r²SCAN+rVV10 gives RuPtAl2 (Fmm2) (remark: doubtful: it includes the strain energy of another functional's geometry) a relative energy taking the P4/mmm atomic ordering with 67% unlike-species pairs as zero of 31.85 meV/atom.